Calculated properties

r2SCAN+rVV10 predicts that Nb(S$_2$)(P$_2$S$_6$) (Cmce, #64) has an electron mass parallel to the b-axis of 1.8 m0, an electron effective mass along the c axis of 3.7 m0 and an electron mass parallel to the a-axis of 7.3 m0.
r2SCAN gives Ti$_{10}$Si$_3$As$_3$ (P$\bar{6}$2m, #189) a zz component of the Si electric-field-gradient tensor in its principal axis system of 3.00 ×10²¹ V/m², a η of the EFG at Si of 0.77, a zz component of the As electric-field-gradient tensor in its principal axis system of 7.79 ×10²¹ V/m², a η of the EFG at As of 0.80, a magnitude of e²qQ/h at the As site of 58.6 MHz and a highest pure quadrupole resonance frequency of arsenic of 32.3 MHz.